First-principles data

crystal & space group & system & method & remark & result \\
\hline
PtPdSi$_{2}$ & P2$_{1}$/m, no. 11 & (010) plane strained biaxially by -3% & PET-OMat-S (machine-learned potential) & - & energy relative to the unstrained cell 17.50 meV/atom; mean in-plane stress, positive in tension -6.163 GPa \\
SiC$_{7}$ & P-43m, no. 215 & +2% biaxial strain in (001), no Poisson relaxation & non-SCC DFTB+LJ (tight binding) & - & energy relative to the unstrained cell 13.75 meV/atom; mean in-plane stress, positive in tension 14.41 GPa \\
TaTi$_{3}$Si$_{4}$ & Pmmm, no. 47 & (001) plane strained biaxially by +1.6% & PET-OMAD-S (machine-learned potential) & - & energy relative to the unstrained cell 4.197 meV/atom; mean in-plane stress, positive in tension 2.775 GPa \\
CaCl$_{2}$ & Fm-3m, no. 225 & shear strain of +2.25% between the [110] and [001] directions & DFT (PBEsol) & - & energy relative to the unstrained cell 0.263 meV/atom; shear stress 0.153 GPa \\
LiFe$_{6}$Ge$_{3}$Si & R3m, no. 160 & uniaxial [0001] strain of -3.6%, laterally clamped & DFT (PBE) & doubtful & energy relative to the unstrained cell 12.78 meV/atom \\
Y$_{2}$GeO$_{5}$ & C2/c, no. 15 & (100) plane strained biaxially by +1.2% & PET-OMat-S (machine-learned potential) & - & energy relative to the unstrained cell 1.497 meV/atom; mean in-plane stress, positive in tension 1.324 GPa \\
ScIn$_{3}$N$_{4}$ & P3m1, no. 156 & (0001) plane strained biaxially by +0.8% & PET-MAD-S 1.6 (machine-learned potential) & - & energy relative to the unstrained cell 1.303 meV/atom; mean in-plane stress, positive in tension 1.727 GPa \\
Mn$_{3}$Co$_{4}$ & R-3m, no. 166 & (0001) plane strained biaxially by -2% & MEAM (force field) & - & energy relative to the unstrained cell 9.201 meV/atom; mean in-plane stress, positive in tension -6.717 GPa \\
CoAg$_{2}$Cu & P2/m, no. 10 & +1.6% biaxial strain in (010), no Poisson relaxation & EAM (force field) & - & energy relative to the unstrained cell 6.894 meV/atom; mean in-plane stress, positive in tension 4.533 GPa \\
half-Heusler LiMgAs & - & under uniaxial strain of -0.75% in the [001] direction & SevenNet-l3i5 (machine-learned potential) & - & energy relative to the unstrained cell 0.237 meV/atom; uniaxial stress, positive in tension -0.504 GPa \\
Cd$_{2}$Hg$_{3}$Se$_{2}$Te$_{3}$ & Imm2, no. 44 & (001) plane strained biaxially by -1.5% & PET-OMat-S (machine-learned potential) & - & energy relative to the unstrained cell 1.849 meV/atom; mean in-plane stress, positive in tension -0.586 GPa \\
CaZnO$_{2}$ & P3m1, no. 156 & -4.5% biaxial strain in (11-20), no Poisson relaxation & rigid-ion Morse (force field) & - & energy relative to the unstrained cell 46.70 meV/atom; mean in-plane stress, positive in tension -12.18 GPa \\
CoTiO$_{2}$Br$_{2}$ & - & two-dimensional structure, in-plane uniaxial ε = +2%, ⊥ shortest lattice translation, other dimensions kept constant & SevenNet-l3i5 (machine-learned potential) & - & energy relative to the unstrained cell 3.342 meV/atom; uniaxial stress, positive in tension 2.383 N/m \\
CrMn$_{3}$Ge$_{4}$ & R3, no. 146 & uniaxial [0001] strain of -3.6%, laterally clamped & PET-OMat-S (machine-learned potential) & - & energy relative to the unstrained cell 13.58 meV/atom; uniaxial stress, positive in tension -8.600 GPa \\
LaNdBi$_{2}$ & R-3m, no. 166 & +3% biaxial strain in (0001), no Poisson relaxation & PET-OMat-S (machine-learned potential) & - & energy relative to the unstrained cell 19.46 meV/atom; mean in-plane stress, positive in tension 2.766 GPa \\
beta-GaAlO$_{3}$ & - & under uniaxial strain of +0.8% in the [100] direction & CHGNet 0.3.0+D3(BJ) (machine-learned potential) & - & energy relative to the unstrained cell 0.194 meV/atom; uniaxial stress, positive in tension 0.795 GPa \\